Computed values

PBEsol on HSE06 geometries predicts that Ca on Hf's site next to Ta on Hf's site in monoclinic HfO2 [P21/c] (charge -2, spin 1/2, about C1 symmetry, nucleus: Hf with 7 O at 2.05 to 2.24 Å, 3.41 Å from the atom with the most spin) (remark: hardly checked against measurements for such a metal; the isotropic part lacks core polarization) has an A_iso(¹⁷⁷Hf) of 23.2 MHz and a ¹⁷⁷Hf anisotropic hyperfine parameter b (A∥ = a + 2b) of -0.40 MHz.